antimony tritelluride (Sb2Te3), two-dimensional structure by SCAN -> computed minimum direct band gap 0.821 eV
Ge3Si3N8 in P-6, +0.5% biaxial strain in the (0001) plane by optB88-vdW -> computed minimum direct band gap 2.923 eV
orthorhombic dirubidium trisulfide (Rb2S3) in Cmc2_1, No. 36, (100) in-plane biaxial strain of +1% by DFT-PBE -> computed minimum direct band gap 1.396 eV
trigonal Ba2CaTi3O9 in P-3m1, No. 164 by DFT (LDA) -> computed minimum direct band gap 1.905 eV
Ge3Si in P-4m2 by HSEsol -> computed minimum direct band gap 1.179 eV
orthorhombic AlB3N4 in Imm2, No. 44, external pressure of 2 GPa by rev-vdW-DF2 -> computed minimum direct band gap 2.676 eV
rhombohedral ZnGeTi2O6 in R3, No. 146, (0001) in-plane biaxial strain of -2% by HSE03 -> computed minimum direct band gap 2.387 eV
hexagonal hafnium(IV) carbide (HfC) in P6_3mc, No. 186, initialized in form 2 of P63mc by DFT-PBE -> computed minimum direct band gap 0.743 eV
trigonal zinc silicon nitride (ZnSiN2) in P3m1, No. 156, external pressure of 5 GPa by DFT-r2SCAN -> computed minimum direct band gap 1.326 eV
hexagonal LaAgO2 in P6_3/mmc, No. 194 by HSE06@PBE -> computed minimum direct band gap 4.375 eV
tetragonal Pb3HfTi2O9 in P4mm, No. 99 by DFT-PBEsol -> computed minimum direct band gap 2.734 eV
trigonal K5LiF6 in P-3m1, No. 164 by PW91 -> computed minimum direct band gap 6.005 eV
tetragonal K2HgO2 in I4/mmm, No. 139, (110) in-plane biaxial strain of -1% by DFT-PBE -> computed minimum direct band gap 2.390 eV
GeSb2Se2Te2, sheet by WC -> computed minimum direct band gap 0.742 eV
tetragonal MgZnCl4 in I4_1/amd, No. 141 by HSE06@PBE -> computed minimum direct band gap 2.840 eV
CsRbSr2I6 in P4/mmm, at 2 GPa by DFT-r2SCAN -> computed minimum direct band gap 4.486 eV